Within r²SCAN+rVV10, rubidium perrhenate (space group No. 88) is found to have a formation energy per atom of -2.06 eV per atom. Experimentally, it has a formation enthalpy of -1102.9 kJ/mol (298 K). Within r2SCAN, Ba2Gd7Sb5Te4 (space group No. 139) is found to have a formation energy per atom of -1.51 eV per atom.